DFT results

[ωB97X-D3(BJ)] gaseous AlCpH2⁺, doublet, cation of: (cyclopentadienyl)dihydridoaluminium: shortest Al-C distance (center to ligand) = 2.304 Å, longest Al-C distance (center to ligand) = 2.341 Å, Al-H distance (center to ligand) = 1.574 Å, Cp-Al-H angle = 115 degrees, H-Al-H angle = 130 degrees
[ωB97X-D3(BJ)] gaseous AlMe(CF3)⁻, singlet, anion of: methyl(trifluoromethyl)aluminium: shortest Al-C distance (center to ligand) = 2.035 Å, longest Al-C distance (center to ligand) = 2.149 Å, C-Al-C angle = 92 degrees
[ωB97X-D3(BJ)] gaseous Al(allyl)⁺, doublet, rearranged, cation of: (allyl)aluminium: shortest Al-C distance = 2.259 Å
[ωB97X-D3(BJ)] gaseous AlMe2(CH2Ph)⁻, doublet, anion of: (benzyl)dimethylaluminium: shortest Al-C distance (center to ligand) = 2.008 Å, longest Al-C distance (center to ligand) = 2.052 Å, smallest C-Al-C angle = 109 degrees, largest C-Al-C angle = 112 degrees
[PBE0-D3(BJ)] gaseous AlH2(MeCp): shortest Al-C distance (centre to ligand) = 2.243 Å, longest Al-C distance (centre to ligand) = 2.289 Å, Al-H distance (centre to ligand) = 1.59 Å, intrinsic atomic orbital charge on the central Al = 0.84 e, Bader charge on the central Al = 2.27 e
[PBE0-D3(BJ)] gaseous Al(CH3CH(CH2)CH3)2(EtCp): shortest Al-C distance (centre to ligand) = 1.983 Å, longest Al-C distance (centre to ligand) = 2.327 Å, intrinsic atomic orbital charge on the central Al = 1.09 e, Bader charge on the central Al = 2.31 e